DFT results

Compound & Symmetry & Case & Method & Density of states within about 0.2 eV of the Fermi energy [states/eV per atom] & Elastic strain energy [meV/atom] & Uniaxial normal stress (compression negative) [GPa] \\
\hline
Ni2LuB2C & I4/mmm & +1.5% uniaxial deformation along [001] & LDA & 0.497 & 1.670 & 4.123 \\